Simulation summary

## Dy₂Co₇B₃ (dysprosium cobalt boride) (P6/mmm)
r²SCAN results
P(E_F) in % without 4f magnetic moments: -42